{"compound": "AuCu2I3", "space_group": "P3m1, #156", "system": "+2.4% axial strain in the [11-20] direction", "method": "GLLB-SC", "electron effective mass [electron masses]": 0.14}
{"compound": "YScAl2N4", "space_group": "Pmm2", "system": "-1.5% biaxial strain in the (100) plane", "method": "PBE0", "calculated band gap [eV]": 2.61}